Computed values

cubic diamond (C), (110) slab, 5.0 Å film, hydrogen-capped by PBE => IP 3.49 eV
Ca3S2Se(11-20) (No. 187), 8.0 Å film by r2SCAN => IP 4.82 eV